Simulation summary

Task: estimate the a mean-field microkinetic model on rev-vdW-DF2 (worse than guessing on published processes) result for thermal atomic layer deposition of PtSi from sequential Pt(CH2CHCH2)2 and SiH2I2 pulses on the silicon-terminated PtSi(011) surface (lattice parameters b < a < c) (doses: 10 Pa for 2 s then 100 Pa for 10 s, with 5 s purges) (remark: this model missed its lab check; growth from the precursor alone may be false; the model has no sink for the precursor's carbon, so any that stays limits growth; some by-products' volatility is assumed; no growth of PtSi, with solid C favoured; that may be false, as this functional puts deposition too far uphill; not yet steady).
Answer: net Pt growth per cycle (200 °C) 0.0053 atoms/nm², net Si growth per cycle (200 °C) 0.00 atoms/nm², net Pt growth per cycle (300 °C) 0.044 atoms/nm² and net Si growth per cycle (300 °C) 0.044 atoms/nm²